Computed values

* α-cristobalite SiO2(101) with 4.9 single silanols per nm², band of the umbrella of CH3 bonded to Si (3 modes per cell) at the reacting site before the step O-SiMe3* + HfCl4 → O-HfCl3* + SiMe3Cl (earlier: SiMe3(NMe2) binds at O-H and loses NMe2 as HNMe2), 1.6 nm² cell: GGA-PBEsol (remark: such values missed their lab check in r2SCAN+rVV10) harmonic wavenumber (intensity-weighted mean) 1216 cm-1